Calculated properties

crystal; symmetry; system; method; remark; result
fourth transition state in the aqueous cleavage of the Si-N bond of SiF3-NH2 (a cluster model of silicon nitride) by HF; -; "3 further explicit waters, etchant at 1 mol/L, associative path; at this point: Si-N breaks and 3 H transfers"; ωB97M-V/SMD//B3LYP-D4; -; "WBI(Si–N_leaving) 0.10; IAO-derived charge of the silicon center 2.03 e; intrinsic atomic orbital (IAO) charge of the departing nitrogen -0.85 e"
gas-phase dissociative ionization e⁻ + ZrCpH → ZrCp⁺ + H + 2 e⁻; -; -; ωB97M-V//ωB97X-D3(BJ); not checked against measurements; Eth (thermochemical, 0 K) 8.60 eV
an intermediate of the gas-phase ligand exchange MoOF4 + AlCl3 → MoOClF3 + AlCl2F; -; singlet, with both the old and the new bonds; ωB97M-V//ωB97X-D3(BJ); not checked against measurements; relative enthalpy at 298 K (vs. separated reactants) -106.7 kJ mol⁻¹
alpha-Al2O3; R-3c, No. 167; defect pair of a Cl-for-O substitution and a Cl-for-O substitution, charge +2, atom: O with 3 Al at 1.78 to 1.90 Å, 2.2 Å from the defect; PBEsol ΔSCF on r2SCAN geometries; such values missed their lab check; O 1s core-level shift relative to the perfect crystal -0.40 eV
Ti adatom on a freestanding GaS monolayer; -; -; rev-vdW-DF2; "the same atoms are lower as another defect; such values missed their lab check"; "trap level Et − Ev (-/0) 2.54 eV; trap depth Ec − Et (-/0) -0.11 eV; vacuum-referenced (0/-1) charge transition level -3.91 eV"
bond-breaking step H2O* → OH* + H* on fluorine-precovered iridium (111), 13.6 F nm⁻²; -; cell cross-section 1.03 nm^2; harmonic transition-state theory on r2SCAN+rVV10//rev-vdW-DF2; the same calculation in rev-vdW-DF2 missed its lab check on clean surfaces' barriers; "base-10 logarithm of the forward reaction rate constant in s⁻¹ at 200 °C -7.6; base-10 logarithm of the forward reaction rate constant in s⁻¹ at 300 °C -3.9; base-10 logarithm of the forward reaction rate constant in s⁻¹ at 400 °C -1.3; lg(k_rev/s⁻¹) at 300 °C, site-normalised, unit coverages 7.6"
amorphous phase of HfAl2O5; -; one H2O molecule, lowest-energy interstitial site of one cell, centre 1.98 Å from the nearest pristine host atom, shortest contact with the host H···O 1.50 Å; r2SCAN+rVV10; "not checked against measurements; a learned potential made the glass; for the intact gas, which may also react with the glass"; "ΔE_sol (free gas → dissolved state, negative if exothermic) -1.06 eV; ZPE term in the dissolution energy 0.12 eV"
tetragonal ZrO2; -; Mn-for-Zr substitution, each chemical potential set to the energy per atom of the pure element; rev-vdW-DF2 with HSE06 band edges; not checked against measurements; "defect formation energy E^f for a mid-gap Fermi level 6.35 eV; q minimizing the formation energy E_f(q) at EF = Eg/2 above the VBM -1 e"
gas-phase ion-pair formation e⁻ + Mo(NtBu)Me2 → MoMe2⁻ + NtBu⁺ (rearranged) + e⁻; -; -; PBE0-D3(BJ)//ωB97X-D3(BJ); "not checked against measurements; a ground state's spin is unsure"; Eth (thermochemical, 0 K) 9.77 eV
amorphous InGaZnO4; -; "O atom (bonded to 1 In, 1 Ga and 1 Zn; 3.23 Å from the defect) at an O vacancy (charge +2; the missing O was bonded to 3 In; nearest metals In at 2.1 Å, In at 2.2 Å, In at 2.2 Å, Zn at 3.0 Å and In at 3.2 Å)"; r2SCAN; "such values missed their lab check; a learned potential made the glass"; "¹⁷O quadrupolar coupling constant C_Q 5.05 MHz; EFG asymmetry parameter η 0.15"
Si0.5Ge0.5(100)(2×1) with two H per dimer (one on each atom); -; etch step (*Ge)2(*SiH)GeH + F(g) → (*Ge)2(*SiH)Ge• + HF(g) (F• taking H), supercell cross-section 1.22 nm²; HSE06-D3(BJ)//r2SCAN+rVV10; "its k-points omit Γ, so the gap may be too wide; one random arrangement of the alloy"; "computed gap between the highest occupied and lowest unoccupied levels of the thin slab before reaction, including surface states 2.07 eV; highest occupied level of the slab relative to the vacuum level before reaction -5.25 eV; vacuum-aligned LUMO level of the starting slab -3.18 eV; computed gap between the highest occupied and lowest unoccupied levels of the thin slab, surface states included, after the step and loss of any gaseous product 1.23 eV; slab HOMO energy vs. vacuum after reaction, with any gas-phase product removed -5.14 eV; E_LUMO of the reacted slab (E_vac = 0, any gas product removed) -3.91 eV"
the gas-phase dissociation ZnMe(SiH3) → ZnMe + SiH3; -; -; PBE0-D3(BJ)//ωB97X-D3(BJ); not checked against measurements; D_0 2.89 eV